Calculated properties

| Compound | Case | Theory | Remark | Density (ρ) [g/cm3] |
|---|---|---|---|---|
| amorphous phase of Ti36Si24C40 | structure obtained by quenching the liquid | PBEsol | some light atoms bonded to each other; not fully relaxed; a learned potential made the glass | 4.08 |